Computed values

Crystal	Space group	System	Theory	Remark	Result
Au	Fm-3m	cleavage through a sheet of Sn on Au sites in the (111) plane, 3.39 Sn per nm² or 1 per 4 primitive cells of the plane, neutral cell, cut between atomic planes 2.38 Å apart	RPBE on rescaled r²SCAN geometries	the same calculation in r2SCAN missed its lab check	segregation energy per Sn atom from the bulk to the relaxed fracture surface (negative for an embrittler) -0.55 eV; relative change in relaxed W_sep vs. the pure crystal -27.0 %
surface reaction cyclo[CH2CHCHCHCHCH](ads) → C6H6(ads) + H(ads) on Ru(10-11)	-	-	rev-vdW-DF2	the saddle is mainly another motion than the bond's breaking	transition-state C–H bond length for the bond being broken 1.16 angstrom; magnitude of the TS imaginary frequency with the slab atoms held fixed 205 cm⁻¹; total net Bader charge of the adsorbed species in the TS geometry -0.54 e; zero-point energy correction to the forward activation energy -0.07 eV
gaseous PtI4	-	name: platinum tetraiodide	r²SCAN-D4//ωB97X-D3(BJ)	not checked against measurements; includes a large, rough spin-orbit shift; an electronic state is unsure	vertical IE 8.19 eV
clean Si(001)-(2×1) with a subsurface P atom under the reaction site	-	reaction SiH2Cl2(g) → SiHCl2* + H* (dissociative adsorption) at the two atoms of one dimer (bare Si and bare Si), in-plane supercell area 2.36 nm²	HSE06-D3(BJ)//r²SCAN+rVV10	r2SCAN+rVV10 missed its lab check on barriers; its electronic state is in doubt	transition-state energy relative to the adsorbed state 0.20 eV; ΔE‡ measured from the infinitely separated reactants -0.37 eV; ΔE‡_rev 2.22 eV; overall energy barrier (largest rise from any state to a later one) 0.20 eV
am-InGaZnO4	-	O atom (bonded to 3 Ga; 3.32 Å from the defect) at an O vacancy (charge 0; the missing O was bonded to 1 In, 1 Ga and 2 Zn; nearest metals In at 1.7 Å, Zn at 1.9 Å, Zn at 2.1 Å, Ga at 2.6 Å and In at 3.3 Å)	r²SCAN	such values missed their lab check; a learned potential made the glass	NQCC C_Q for ¹⁷O 4.98 MHz; asymmetry parameter η of the electric field gradient tensor 0.73
MgO	Fm-3m	V(Mg)-H(i), defect charge of -1	r²SCAN	-	Bader charge on a single Mg atom at 4.3 Å from the defect centre 1.66 e; Bader charge on a single Mg atom at 4.7 Å from the defect centre 1.66 e
gas-phase reaction SiHF3 → SiF3 + H	-	-	r²SCAN-D4//PBE0-D3(BJ)	-	bond dissociation enthalpy at 298 K 398.3 kJ/mol
amorphous In-Ga-Zn-O (In:Ga:Zn = 5:1:6)	-	O atom (bonded to 2 In and 1 Ga; 3.64 Å from the defect) at an O vacancy holding one H (charge +1; as H on metal; the missing O was bonded to 4 In; nearest metals In at 1.9 Å, In at 2.3 Å, In at 2.3 Å, In at 2.4 Å and In at 3.8 Å)	LAK on r²SCAN geometries	such values missed their lab check; a learned potential made the glass	NQCC C_Q for ¹⁷O 3.44 MHz
reaction HCl* → Cl* + H* on Si-terminated C54-TiSi2(111) precovered with 7.3 Cl per nm²	-	slab cell with a surface area of 1.36 nm²	RPBE//rev-vdW-DF2	the surface itself rearranges; the layer rearranges into a lower form than its reference; the layer has a lower arrangement that the search missed; counts from the reactant's rearranged layer; the top may be too high, as its layer is in a higher form than the reactant's; may include a further rebuilding of the surface; the reactant is unbound in this method, so this means little	energy barrier for the surface reaction from the adsorbed initial state 0.26 eV
gaseous CuF2⁺	-	triplet, cation of: copper difluoride	ωB97X-D3(BJ)	a ground state's spin is unsure	E_ZPE 0.087 eV
Nb2N	P-31m	Si migration by the vacancy mechanism, on Nb's site, paired with a vacancy of Nb	optB86b-vdW on r²SCAN geometries	not checked against measurements	Eb(solute–vacancy), with Eb > 0 for attraction 0.86 eV
TaC	Fm-3m	randomly distributed H_C substitutional defects, 12% of C sites, equivalent to 5.8 per 100 total lattice sites, no thermal vibrations, isotropic average	r²SCAN + Kubo-Greenwood on PBEsol geometries	not checked against measurements	ρ0 68.2 uOhm cm; concentration-normalised residual resistivity of the defects 12 μΩ cm per % of sites
an isolated pair of neutral Sr and Tl atoms	-	lowest electronic state found, head-on collision, by centre-of-mass energy	scalar-relativistic ωB97M-V	not checked against measurements; lacks spin-orbit coupling, which matters here	closest-approach distance at 1 eV 2.591 angstrom; closest-approach distance at 3 eV 2.273 angstrom; closest-approach distance at 10 eV 1.914 angstrom; closest-approach distance at 30 eV 1.583 angstrom; closest-approach distance at 100 eV 1.247 angstrom
one Pt atom on free-standing monolayer h-BN with a 21.8° tilt boundary of pentagons and heptagons, with B-B bonds	-	-	rev-vdW-DF2 on r²SCAN+rVV10 geometries	the same calculation in r2SCAN+rVV10 missed its lab check	Eb at the lowest-energy site, relative to the free atom (positive = bound) 3.77 eV; ΔETS for atom permeation, referenced to the gas-phase atom -0.45 eV; energy at the most stable site relative to an adatom on the pristine sheet -1.98 eV; ΔETS for passing through the sheet (ref. adatom on pristine sheet) 1.33 eV
gaseous Pt(C2H4)(CO)3	-	name: tricarbonyl(ethylene)platinum	binary-encounter-Bethe (BEB) theory on Hartree-Fock orbitals with an ωB97M-V threshold	not checked against measurements; Hartree-Fock's electronic state may differ from DFT's	total electron ionization cross section at 10 eV 0.293 Å²; total electron ionization cross section at 12 eV 1.03 Å²; total electron ionization cross section at 15 eV 2.42 Å²; total electron ionization cross section at 20 eV 5.34 Å²; total electron ionization cross section at 30 eV 11.1 Å²; total electron ionization cross section at 50 eV 16.4 Å²
clean W(110)	-	(cyclopentadienyl)tris(dimethylamido)hafnium adsorbed on a full inhibitor layer of butanoic acid (bound by nPrCOOH → C4H7O* + O* + ½ H2; 4.0 per nm²), less one molecule per cell,, 1.48 nm² slab cell, gas phase at 10 Pa	transition-state theory on rev-vdW-DF2//r²SCAN+rVV10	not checked against measurements; with estimated vibrations	log10 of the equilibrium fractional coverage of the molecular (non-dissociated) precursor state at 250 °C, ignoring its reactions -5.8
ZrN	Fm-3m	pure shear stress on the (001) plane in the [110] direction	r²SCAN	-	relative volume change at 1.4% shear strain 0.0 %; relative volume change at 3.5% shear strain 0.0 %; relative volume change at 7% shear strain 0.0 %; relative volume change at 10.5% shear strain 0.0 %; relative volume change at 14% shear strain 0.0 %; relative volume change at 17.5% shear strain 0.0 %
α-quartz SiO2	P3221	Ga(Si)-H(i), charge -1, spin 1/2, about C1 symmetry, nucleus: O with 1 Si at 1.57 Å and 1 Ga at 1.82 Å, 1.82 Å from the atom with the most spin	HSE	this charge is never the stable one	integrated p spin density inside the atomic PAW sphere 0.048 electrons
Mo-substitutional Re in freestanding ML 2H-MoTe2	-	-	r²SCAN+rVV10	a lower bound, as the guest's own compounds aren't counted; not checked against measurements	formation energy E_f of the neutral defect in the Mo-rich limit, relative to hcp Re 1.50 eV; formation energy E_f of the neutral defect in the Te-rich limit, relative to hcp Re 0.83 eV
BaPd2P2	P4/mmm	after r2SCAN structural relaxation	GGA-PBEsol	-	ρλ along the a axis at constant λ 18.3 ×10⁻¹⁶ Ω m²; resistivity–mean free path product for transport along c, constant-λ approximation 36.0 ×10⁻¹⁶ Ω m²; ρλ (constant λ, from direction-averaged σ) 21.9 ×10⁻¹⁶ Ω m²
amorphous Y2O3 on amorphous SiO2	-	Y atom (bonded to 7 O at 2.25 to 2.64 Å; 2.8 Å into the amorphous Y2O3 from the interface) in a stack	PBEsol ΔSCF on HSE06 geometries	atoms' shifts narrowly missed their lab check; one small model of the interface	Y 3d XPS peak shift towards higher binding energy from the average position inside the amorphous Y2O3 0.02 eV; initial-state Y 3d CLS (vs. a-Y2O3 interior average) -0.04 eV; ΔBE(Y 3d) from final-state screening (vs. a-Y2O3 interior average) 0.06 eV
the reaction Pt(CO)* → Pt* + CO* on Si-terminated PtSi(011) (axes b < a < c)	-	-	rev-vdW-DF2	-	transition-state Pt–C bond length for the bond being broken 2.82 angstrom; magnitude of the TS imaginary frequency with the slab atoms held fixed 52 cm⁻¹; total net Bader charge of the adsorbed species in the TS geometry -1.20 e; zero-point energy correction to the forward activation energy -0.04 eV
gas-phase oxidative addition MoCp(CO)(NO) + CH4 → MoH(CH3)Cp(CO)(NO)	-	-	ωB97X-D3(BJ)	-	Hirshfeld charge on Mo in the product 0.43 e
gas-phase silylation reaction Al(CH3)3 + SiH2Cl2 → Al(SiHCl2)(CH3)2 + CH4	-	-	PW6B95-D3(BJ)//ωB97X-D3(BJ)	not checked against measurements	enthalpy change from reactants to products at 298 K -13.8 kJ/mol
NH4⁺-assisted Si–O cleavage by aqueous HF2⁻ in the Si(OH)F2-OSiH3 model of SiO2	-	associative mechanism, 3 additional explicit waters, preformed etchant complex at 1 mol/L	ωB97M-V/SMD//B3LYP-D4	this method missed its lab check	ΔE_elec of the adduct intermediate Int3 vs. separated reactants -71.6 kJ/mol; electronic energy of the fourth transition state (hydrogen transfer) relative to the isolated reactants -70.9 kJ/mol; ΔE_elec of adduct IM4 relative to the isolated reactants -79.3 kJ/mol; TS5 electronic energy for the Si–O scission step referenced to the reactants at infinite separation -66.7 kJ/mol; electronic energy of the post-reactive complex measured from the reactants at infinite separation -86.8 kJ/mol
bare wurtzite ZnO(10-10)	-	ligand transfer O* + CCl4 → O-CCl3* + Cl*, which hands Cl to a top Zn atom (originally bonded to 3 O), 1.34 nm² cell	rev-vdW-DF2//r²SCAN+rVV10	not checked against measurements; other bonds change too	activation barrier in the reverse direction 3.09 eV
tBuCOOH adsorbed on hydroxylated α-Al2O3(0001), with 15.3 bridging OH per nm²	-	coverage 0.73 per nm², intact	r²SCAN+rVV10	-	shortest hydrogen bond (O-H···O), adsorbate H to acceptor 1.48 angstrom; largest-magnitude change in O-H bond length on adsorption (signed) 0.076 angstrom; largest-magnitude change in C-O bond length on adsorption (signed) -0.041 angstrom
Si40C44H60 model of a-SiC:H at 42 at% H	-	reaction Si-Si + H2 → Si-H + H-Si of one molecule with one Si-Si bond, at one 2.49 Å bond picked for a low product, with the attacked Si bonded to 3 C and 1 Si, and the leaving Si to 1 H, 2 C and 1 Si at angles of 96°, 107° and 119° to the bond	PBE0-D3(BJ) on r²SCAN+rVV10 geometries	the glass is a bond-switching model	computed electronic gap of the cell at k = 0 before the gas molecule enters 4.47 eV; computed Γ-point band gap of the supercell in the pre-reaction complex 4.44 eV; computed Γ-point band gap of the cell at the transition state 4.18 eV; computed Eg(Γ) of the product cell 4.58 eV
reaction Ti(NH)I3* + H* → Ti(NH)I2* + HI* on the N/Ti-terminated TiN(100) surface	-	-	rev-vdW-DF2	this method missed its lab check; only an estimate, as no saddle converged; the top lies below the separated reactants or products	activation energy Ea (reference: reactants adsorbed separately) 1.55 eV
first intermediate in the aqueous cleavage of the Si-N bond of Si(NH2)2F-NHSiH3 (a cluster model of silicon nitride) by acid hydrolysis with H3O⁺	-	2 further explicit waters, etchant at 1 mol/L, associative path; at this point: adduct	B3LYP-D4/C-PCM	-	interatomic distance r(Si-N) for the bond to the departing group 1.713 angstrom; Si–O bond distance (new bond) 1.890 angstrom; angle subtended at the central atom by the added group and the leaving group 89 degrees
N at the coincidence interface of Ru(0001) with two sheets of graphene	-	0.82 nm² per solute atom, 13:16 coincidence of surface unit cells, 13.9° in-plane rotation, strain in graphene of -1% and -1%	rev-vdW-DF2	the same calculation in r2SCAN missed its lab check; an idealized interface, with no sites tried inside the graphene	Rice-Wang strengthening energy per solute atom (negative if embrittling) with the solute on the graphene fracture surface 4.40 eV
reaction AlH3(C2H4)(g) + e⁻ → AlH2(C2H4)⁻(g) + H(g)	-	-	ωB97M-V//ωB97X-D3(BJ)	not checked against measurements	thermochemical reaction threshold ΔE(0 K) 1.40 eV